DFT results

Task: estimate the DFT-HSE06 result for C₁₃H₁₀CuN₂O₆ [No. 2].
Answer: theoretical least direct gap 3.57 eV

Task: estimate the DFT-r2SCAN result for Rb2GdIrO6 [Fm-3m].
Answer: sizes of spin moments (with spin-orbit coupling, Gd) 6.81 μB and sizes of spin moments (with spin-orbit coupling, Ir) 0.58 μB

Task: estimate the r²SCAN shifted to the HSE06 gap result for ErTmO₂S [No. 156] (remark: 4f levels left out).
Answer: onset of direct absorption at 1 per μm 4.80 eV, theoretical onset above band gap 0.63 eV, onset of direct absorption at 10 per μm 5.64 eV, direct absorption at 589 nm 0.00 per μm and efficiency of an ideal solar cell 0.5 μm thick by direct absorption 0.0 %

Q: What does DFT-r2SCAN give for Ag3CuS2 [I41/a]?
A: The energy of formation is -0.15 eV/atom.